The ($\mathrm{C_{O}}$–$\mathrm{S_{O}}$) defect complex in beta-Ga$_{2}$O$_{3}$ (charge 0, on the O site with 3 Ga at 1.84 to 1.94 Å, atom: Ga with 5 O at 1.95 to 2.26 Å and 1 C at 1.98 Å, 2.0 Å from the defect) was studied in r²SCAN, where its ground-state Bader charge of Ga equals 1.81 e and its Bader charge difference Δq of Ga (defective minus pristine crystal) equals -0.19 e.